Computed values

r²SCAN gives KLaZrO4 [P-42_1m] a calculated minimum direct energy gap of 4.22 eV.

HSE06 predicts that TlCl2 [I4_1/a] has a calculated minimum direct energy gap of 3.09 eV.

HSE06 gives Na4MoO5 [P-1] a calculated minimum direct energy gap of 4.24 eV.

HSE06 gives B4CO4 [I-4] a calculated minimum direct energy gap of 7.35 eV.

HSE06 gives La2O2Se [P-3m1] a calculated minimum direct energy gap of 3.63 eV.

HSE06 predicts that CdAl2S4 [P2_1] has a calculated minimum direct energy gap of 3.39 eV. As measured, CdAl2S4 (tetragonal, I-4) has a band gap of 4.2 eV (approximate).

HSE06+D3 predicts that TaSI2 [C2/m] has a calculated minimum direct energy gap of 1.52 eV, a crystal density of 6.50 g cm⁻³ and an energy relative to competing phases of 113 meV atom⁻¹.

HSE06 gives Tl2Ti2O7 [Fd-3m] a calculated minimum direct energy gap of 0.95 eV.

HSE06+D3 gives defect chalcopyrite ZnIn2Te4 a calculated minimum direct energy gap of 1.83 eV, a crystal density of 6.00 g cm⁻³ and an energy relative to competing phases of -19 meV atom⁻¹. In experiments on it, the smallest direct gap is 1.87 eV (reflectivity) and the density is 5.83 g/cm³ (defect chalcopyrite).

HSE06 gives Na4(O2)(OH)2 [Cm] a calculated minimum direct energy gap of 3.92 eV.

HSE06 predicts that TlInCl6 [C2/m] has a calculated minimum direct energy gap of 3.06 eV.

HSE06 gives BaHgO2 [R-3m] a calculated minimum direct energy gap of 4.02 eV.